Relaxed structures from a DFT study of Ni on In's site at the In core of the perfect 60° dislocation in InP (F-43m)

They can include metastable forms and reference structures, such as a clean host or a free molecule. Learned potentials proposed many of the starting structures, and made any amorphous part.

The defect in the dipole's cell (In287NiP288, net moment 3 μB), relaxed in r2SCAN:
576
Lattice="19.6787 -20.5315 -0.9592 23.5939 20.5315 0.4259 0 0 16.707" pbc="T T T"
P 23.91 -3.896 -0.063
In 19.06 -2.992 -0.072
In 26.323 -3.025 -0.057
P 16.714 -3.886 0.038
P 21.716 -7.515 0.126
P 29.086 -7.194 0.137
In 24.066 -6.475 0.092
P 31.572 -3.571 0.093
P 21.514 -17.528 0.212
In 23.968 -16.644 0.204
P 24.133 -14.077 0.224
In 26.579 -13.253 0.229
P 26.627 -10.669 0.191
Ni 21.782 -9.809 0.203
In 29.063 -9.807 0.216
In 16.916 -6.424 0.208
In 31.512 -6.228 0.192
P 11.42 -0.633 0.231
In 16.827 -16.654 0.272
P 16.992 -14.093 0.339
In 19.388 -13.163 0.263
P 19.637 -10.594 0.256
In 14.645 -9.849 0.401
P 14.558 -7.32 0.411
In 34.202 -2.89 0.41
P 12.262 -10.71 0.539
In 12.063 -3.085 0.455
In 9.829 -6.615 0.644
P 42.134 -0.464 0.586
In 37.48 0.446 0.618
P 35.008 -0.413 0.696
P 7.412 -7.328 0.769
P 9.802 -4.127 0.803
P 38.019 2.968 0.772
In 5.354 -2.927 0.933
In 33.452 4.069 0.944
In 35.866 7.306 0.893
P 33.448 6.575 1.005
P 6.032 -0.439 1.142
In 1.313 0.47 1.107
P 31.095 3.181 1.072
In 31.023 10.687 1.109
In 8.567 0.387 1.164
P 9.209 2.9 1.194
In 28.662 7.352 1.178
P 28.624 9.876 1.21
In 11.793 3.604 1.275
P 11.77 6.252 1.254
P 26.313 6.418 1.305
In 14.185 7.205 1.318
P 14.202 9.822 1.256
P 21.486 9.81 1.342
In 16.639 10.669 1.325
In 23.884 10.691 1.308
P 23.95 13.249 1.347
P 16.722 13.254 1.328
In 26.345 14.153 1.3
P 16.857 2.946 1.44
In 26.446 3.872 1.358
P 19.114 6.384 1.381
In 21.518 7.247 1.369
In 19.169 14.091 1.368
P 19.398 16.655 1.437
P 26.542 16.703 1.396
In 21.857 17.547 1.44
P 14.923 -0.561 1.461
P 24.107 2.95 1.467
In 19.262 3.818 1.47
In 17.266 0.393 1.626
P 22.159 -0.478 1.72
P 29.319 -0.424 1.712
In 24.521 0.415 1.709
P 20.294 -3.899 2.021
In 22.661 -3.006 1.997
In 31.425 0.85 2.013
P 22.864 -10.582 2.08
P 27.672 -3.812 2.068
In 15.503 -3.01 2.106
In 30.112 -2.9 2.116
In 25.333 -9.825 2.238
P 25.364 -7.251 2.187
In 20.52 -6.467 2.16
In 27.786 -6.391 2.205
In 20.354 -16.646 2.301
P 20.526 -14.087 2.341
In 22.921 -13.16 2.278
P 30.267 -10.727 2.315
In 18.264 -9.829 2.304
P 18.122 -7.284 2.289
P 32.725 -7.165 2.304
P 17.937 -17.564 2.351
In 15.821 -13.229 2.433
P 15.863 -10.692 2.458
In 13.368 -6.481 2.511
In 35.198 -6.391 2.453
P 13.223 -3.961 2.522
P 35.387 -3.811 2.506
In 11.062 -9.907 2.642
In 37.906 -2.992 2.569
P 11.019 -7.4 2.715
P 38.562 -0.484 2.701
In 41.013 0.438 2.679
In 34.051 0.686 2.821
In 6.286 -6.437 2.876
In 8.774 -3.174 2.921
In 36.958 3.925 2.872
P 6.371 -3.902 3.003
P 34.563 3.167 3.009
P 37.027 6.452 2.963
In 32.264 7.378 3.11
P 2.441 -0.423 3.192
In 4.91 0.474 3.226
P 5.472 3.005 3.249
In 29.92 4.048 3.173
P 32.229 9.89 3.182
P 9.521 -0.731 3.285
In 7.986 3.8 3.277
P 8.099 6.384 3.281
P 29.873 6.557 3.252
In 10.564 7.183 3.329
In 12.995 10.741 3.33
In 27.448 10.727 3.311
In 13.559 0.254 3.425
P 13.136 2.837 3.386
P 15.45 6.364 3.423
In 25.114 7.278 3.397
P 17.858 9.807 3.419
P 25.07 9.829 3.39
In 20.28 10.663 3.432
P 27.482 13.265 3.375
In 22.779 14.113 3.444
P 27.649 3.01 3.452
In 15.554 3.775 3.497
In 22.895 3.834 3.544
P 22.736 6.391 3.46
In 17.872 7.23 3.46
P 20.361 13.23 3.453
P 23.006 16.67 3.521
In 25.428 17.592 3.496
P 20.516 2.958 3.577
P 18.548 -0.481 3.753
P 25.76 -0.474 3.832
In 20.914 0.414 3.773
In 28.077 0.498 3.763
P 23.934 -3.851 4.114
In 19.064 -3.006 4.092
In 26.342 -2.993 4.12
P 16.716 -3.89 4.211
P 26.6 -10.664 4.34
In 21.79 -9.823 4.303
P 21.716 -7.263 4.293
P 29.082 -7.193 4.311
In 24.117 -6.412 4.265
P 31.57 -3.571 4.268
P 21.511 -17.523 4.384
In 16.809 -16.678 4.45
In 23.96 -16.626 4.366
P 24.116 -14.05 4.373
In 19.349 -13.237 4.437
In 26.57 -13.248 4.398
P 19.39 -10.684 4.428
In 29.047 -9.806 4.379
In 16.919 -6.428 4.378
In 31.51 -6.229 4.367
P 11.421 -0.633 4.41
P 16.954 -14.125 4.515
In 14.659 -9.85 4.561
P 14.562 -7.322 4.583
In 12.065 -3.086 4.632
In 34.197 -2.893 4.586
P 12.272 -10.709 4.707
In 9.83 -6.614 4.821
P 42.134 -0.462 4.761
In 37.467 0.438 4.795
P 7.413 -7.327 4.947
P 34.993 -0.414 4.872
P 38.003 2.957 4.949
P 9.804 -4.127 4.981
In 5.354 -2.926 5.111
In 33.455 4.07 5.121
In 35.869 7.307 5.066
P 31.097 3.188 5.25
P 33.451 6.576 5.18
P 6.032 -0.438 5.32
In 8.566 0.387 5.342
In 1.312 0.474 5.281
In 31.024 10.688 5.287
P 9.208 2.901 5.371
P 11.769 6.252 5.431
In 28.664 7.355 5.354
P 14.201 9.822 5.433
P 28.625 9.879 5.387
In 11.792 3.604 5.452
In 26.449 3.879 5.535
P 26.315 6.424 5.482
In 14.184 7.204 5.495
In 21.519 7.247 5.546
P 21.486 9.81 5.52
In 16.639 10.669 5.501
In 23.885 10.691 5.486
P 23.951 13.249 5.524
P 16.722 13.254 5.504
In 19.169 14.091 5.544
In 26.345 14.153 5.477
P 14.924 -0.563 5.638
P 16.858 2.944 5.615
P 24.109 2.958 5.645
In 19.263 3.818 5.647
P 19.114 6.385 5.558
P 19.398 16.655 5.612
P 26.542 16.704 5.573
In 21.856 17.548 5.616
In 17.268 0.389 5.8
P 22.163 -0.466 5.897
P 29.321 -0.419 5.889
In 24.526 0.425 5.886
P 20.287 -3.858 6.214
P 27.679 -3.804 6.245
In 22.666 -2.992 6.177
In 31.423 0.859 6.194
In 15.507 -3.011 6.282
In 30.118 -2.896 6.295
P 22.98 -10.656 6.438
In 25.403 -9.819 6.443
P 25.373 -7.244 6.367
In 20.495 -6.408 6.377
In 27.793 -6.383 6.384
P 17.935 -17.57 6.528
In 20.353 -16.655 6.482
P 20.523 -14.098 6.522
In 22.937 -13.22 6.483
P 30.256 -10.723 6.485
In 18.204 -9.824 6.524
P 18.116 -7.279 6.471
P 32.724 -7.165 6.48
In 15.812 -13.235 6.614
In 35.196 -6.392 6.629
P 15.821 -10.698 6.651
In 13.371 -6.484 6.687
P 13.227 -3.964 6.697
P 35.386 -3.811 6.682
In 37.905 -2.994 6.746
In 11.069 -9.909 6.814
P 11.023 -7.402 6.89
P 38.56 -0.487 6.876
In 41.013 0.433 6.857
In 34.046 0.685 7.004
In 6.288 -6.436 7.054
In 8.775 -3.175 7.099
In 36.954 3.922 7.051
P 37.019 6.448 7.142
P 6.371 -3.9 7.182
P 34.56 3.165 7.188
In 32.267 7.379 7.285
P 2.438 -0.42 7.367
In 4.905 0.483 7.397
P 5.463 3.018 7.417
In 29.92 4.052 7.351
P 29.875 6.56 7.429
P 32.234 9.891 7.356
P 9.521 -0.731 7.463
In 7.98 3.804 7.451
P 8.092 6.389 7.453
In 10.559 7.187 7.503
In 12.988 10.741 7.502
In 27.451 10.729 7.489
In 13.56 0.253 7.602
P 13.135 2.836 7.563
P 27.65 3.013 7.629
P 15.449 6.363 7.6
P 22.738 6.395 7.638
In 17.871 7.229 7.637
In 25.116 7.281 7.575
P 17.856 9.807 7.596
P 25.073 9.832 7.568
In 20.278 10.663 7.609
P 20.36 13.23 7.63
P 27.483 13.267 7.553
In 22.778 14.113 7.62
In 15.553 3.773 7.673
In 22.897 3.84 7.721
P 23.005 16.671 7.697
In 25.427 17.595 7.672
P 20.518 2.964 7.755
P 18.546 -0.464 7.936
In 28.077 0.5 7.94
P 25.761 -0.471 8.009
In 20.917 0.421 7.95
P 23.935 -3.848 8.291
In 19.057 -2.981 8.284
In 26.344 -2.99 8.297
In 24.12 -6.409 8.445
P 16.716 -3.885 8.392
P 31.573 -3.569 8.446
P 26.63 -10.667 8.545
P 21.715 -7.256 8.478
P 29.087 -7.19 8.49
In 31.513 -6.227 8.545
P 21.512 -17.53 8.565
In 16.809 -16.68 8.626
In 23.966 -16.644 8.558
P 24.129 -14.076 8.578
In 26.577 -13.253 8.582
In 19.348 -13.241 8.617
P 19.385 -10.686 8.614
In 21.782 -9.815 8.554
In 29.067 -9.805 8.569
In 16.915 -6.422 8.561
P 11.422 -0.635 8.587
P 16.953 -14.127 8.693
In 14.637 -9.849 8.753
P 14.559 -7.321 8.764
In 12.068 -3.088 8.808
In 34.199 -2.892 8.763
P 12.257 -10.711 8.892
P 42.133 -0.466 8.94
In 9.835 -6.617 8.998
P 34.997 -0.415 9.05
In 37.47 0.437 8.972
P 7.417 -7.328 9.123
P 38.003 2.956 9.126
P 9.806 -4.129 9.157
In 35.865 7.305 9.246
In 5.353 -2.918 9.287
In 33.453 4.069 9.298
P 31.095 3.185 9.427
P 33.447 6.574 9.359
P 6.026 -0.426 9.495
In 8.562 0.391 9.517
In 1.312 0.47 9.461
P 9.202 2.905 9.547
In 28.666 7.355 9.532
In 31.032 10.687 9.464
In 11.789 3.606 9.628
P 11.763 6.255 9.606
P 14.193 9.823 9.609
P 28.631 9.88 9.564
In 26.45 3.879 9.712
P 19.115 6.386 9.735
P 26.317 6.424 9.659
In 14.181 7.205 9.671
In 21.519 7.249 9.723
P 21.486 9.811 9.696
In 16.633 10.668 9.678
In 23.885 10.693 9.663
P 16.72 13.254 9.681
P 23.951 13.251 9.701
In 19.167 14.09 9.722
In 26.345 14.156 9.653
P 26.541 16.707 9.75
P 14.924 -0.561 9.816
P 16.857 2.948 9.795
P 24.11 2.959 9.822
In 19.263 3.82 9.824
P 19.396 16.654 9.79
In 21.856 17.546 9.794
In 17.266 0.395 9.984
P 22.163 -0.466 10.074
P 29.32 -0.421 10.066
In 24.526 0.426 10.062
P 20.286 -3.856 10.395
P 27.678 -3.805 10.422
In 22.666 -2.992 10.355
In 31.424 0.855 10.37
P 25.372 -7.245 10.546
In 15.507 -3.009 10.463
In 30.117 -2.897 10.472
In 25.403 -9.82 10.633
In 20.495 -6.407 10.567
In 27.793 -6.384 10.562
P 17.935 -17.571 10.705
In 20.354 -16.655 10.66
P 20.524 -14.099 10.701
In 22.937 -13.219 10.673
P 22.98 -10.656 10.673
P 30.255 -10.723 10.679
In 18.204 -9.823 10.711
P 18.116 -7.278 10.651
P 32.724 -7.165 10.658
In 15.813 -13.235 10.793
P 15.822 -10.698 10.832
In 35.196 -6.392 10.808
In 13.373 -6.484 10.869
P 13.227 -3.963 10.876
P 35.386 -3.811 10.86
In 37.905 -2.994 10.923
In 11.072 -9.909 11.004
In 41.012 0.433 11.035
P 11.024 -7.402 11.07
P 38.559 -0.487 11.055
In 6.287 -6.435 11.227
In 34.047 0.685 11.179
In 36.954 3.923 11.228
In 8.775 -3.173 11.272
P 37.019 6.449 11.32
P 6.371 -3.899 11.353
P 34.56 3.165 11.364
P 2.439 -0.421 11.547
In 29.92 4.049 11.528
In 32.267 7.378 11.465
P 32.236 9.89 11.538
P 9.519 -0.73 11.636
In 4.905 0.484 11.584
P 5.463 3.018 11.614
In 7.98 3.804 11.633
P 8.092 6.389 11.64
P 29.875 6.558 11.608
P 13.135 2.838 11.738
In 10.559 7.186 11.685
P 25.072 9.83 11.744
In 12.988 10.74 11.686
In 27.45 10.728 11.664
P 27.483 13.267 11.728
In 13.56 0.255 11.778
P 27.649 3.011 11.806
In 15.552 3.777 11.85
P 15.448 6.366 11.775
P 22.737 6.392 11.814
In 17.871 7.23 11.813
In 25.115 7.279 11.751
P 17.856 9.808 11.771
In 20.278 10.664 11.785
P 20.36 13.23 11.807
In 22.778 14.113 11.798
P 20.516 2.961 11.931
In 22.895 3.836 11.898
P 23.005 16.671 11.875
In 25.427 17.595 11.85
P 18.546 -0.474 12.116
In 20.913 0.417 12.127
In 28.076 0.498 12.117
P 25.76 -0.474 12.186
P 23.933 -3.852 12.468
In 19.062 -2.997 12.472
In 26.342 -2.994 12.474
In 24.115 -6.413 12.624
P 16.716 -3.887 12.572
P 31.57 -3.572 12.624
P 21.511 -17.524 12.746
In 23.96 -16.624 12.749
P 26.6 -10.663 12.75
P 21.714 -7.265 12.664
P 29.082 -7.194 12.669
In 16.922 -6.424 12.743
In 31.51 -6.23 12.724
In 16.81 -16.679 12.802
P 24.115 -14.048 12.783
In 19.35 -13.24 12.797
In 26.57 -13.248 12.765
P 19.388 -10.686 12.797
In 21.789 -9.823 12.804
In 29.047 -9.807 12.759
P 11.421 -0.634 12.76
P 16.954 -14.126 12.871
In 14.665 -9.848 12.947
P 14.564 -7.321 12.946
In 34.197 -2.893 12.941
In 12.065 -3.086 12.985
P 12.276 -10.708 13.077
P 42.135 -0.463 13.118
In 37.466 0.438 13.15
In 9.83 -6.615 13.175
P 34.991 -0.414 13.229
P 7.413 -7.328 13.298
P 9.803 -4.127 13.333
P 38.004 2.957 13.303
In 35.87 7.307 13.426
In 5.354 -2.926 13.462
In 33.454 4.069 13.476
P 33.451 6.575 13.537
In 1.313 0.474 13.64
P 31.096 3.183 13.604
In 31.024 10.688 13.64
P 6.03 -0.438 13.672
In 8.563 0.388 13.694
P 9.207 2.901 13.723
In 28.663 7.352 13.709
P 28.625 9.877 13.74
In 11.792 3.604 13.805
P 11.769 6.252 13.783
P 26.314 6.419 13.836
In 14.184 7.205 13.848
P 14.201 9.823 13.786
In 23.884 10.691 13.838
In 26.345 14.154 13.829
In 26.446 3.872 13.89
P 19.114 6.386 13.911
In 21.518 7.248 13.9
P 21.485 9.81 13.872
In 16.638 10.669 13.855
P 23.95 13.249 13.877
P 16.722 13.254 13.858
In 19.169 14.091 13.899
P 26.542 16.704 13.926
P 14.923 -0.561 13.992
P 16.856 2.948 13.97
P 24.106 2.95 13.999
In 19.262 3.819 14
P 19.398 16.655 13.967
In 21.856 17.548 13.971
P 29.319 -0.424 14.243
In 17.265 0.396 14.158
In 24.519 0.414 14.239
P 22.157 -0.478 14.25
In 22.658 -3.006 14.533
P 20.291 -3.895 14.583
P 27.673 -3.812 14.599
In 15.504 -3.008 14.64
In 31.421 0.855 14.553
P 25.364 -7.251 14.725
In 27.786 -6.391 14.741
In 30.114 -2.9 14.651
In 20.354 -16.647 14.84
P 30.267 -10.727 14.849
In 25.333 -9.825 14.837
P 18.121 -7.284 14.833
P 32.725 -7.165 14.835
In 20.519 -6.46 14.784
P 17.938 -17.564 14.883
P 20.527 -14.089 14.882
In 22.92 -13.156 14.879
In 18.268 -9.827 14.927
In 15.822 -13.23 14.974
P 15.865 -10.692 15.026
P 22.864 -10.576 15.032
In 13.368 -6.481 15.045
In 35.198 -6.391 14.984
P 35.388 -3.811 15.036
P 13.223 -3.961 15.052
In 37.906 -2.992 15.1
In 11.063 -9.908 15.174
P 11.019 -7.401 15.245
P 38.563 -0.485 15.229
In 41.014 0.437 15.212
In 6.286 -6.437 15.405
In 8.774 -3.174 15.45
In 34.048 0.687 15.362
In 36.958 3.925 15.406
P 6.371 -3.902 15.532
P 34.564 3.167 15.542
P 37.027 6.452 15.499
In 32.262 7.376 15.64
P 2.44 -0.423 15.723
In 29.914 4.042 15.704
P 32.229 9.888 15.712
P 9.52 -0.731 15.813
In 4.909 0.474 15.756
P 5.472 3.005 15.782
In 7.986 3.8 15.808
P 8.099 6.384 15.812
P 29.871 6.552 15.783
In 27.448 10.727 15.841
P 13.136 2.837 15.915
In 10.564 7.183 15.86
In 25.114 7.278 15.927
P 17.858 9.807 15.948
P 25.07 9.829 15.92
In 12.995 10.741 15.86
P 27.482 13.265 15.905
In 13.559 0.255 15.955
P 27.643 2.998 15.983
In 15.553 3.776 16.027
P 15.449 6.365 15.953
P 22.736 6.391 15.991
In 17.872 7.23 15.99
In 20.28 10.663 15.962
P 20.361 13.23 15.984
In 22.778 14.112 15.974
In 25.428 17.592 16.026
P 20.516 2.959 16.108
In 22.894 3.835 16.074
P 23.006 16.67 16.051
P 18.545 -0.472 16.288
In 20.914 0.415 16.303
In 28.064 0.481 16.293
P 25.747 -0.498 16.362
